Simulation summary

[r²SCAN] Na2K3Br5 in C2/m, no. 12: CBM effective mass = 0.37 mₑ
[PET-OMat-S (machine-learned potential)] PtAl4Ge in P4/mmm, no. 123 (remark: without LO-TO splitting): highest phonon wavenumber at q = 0 (without LO–TO splitting) = 299 cm⁻¹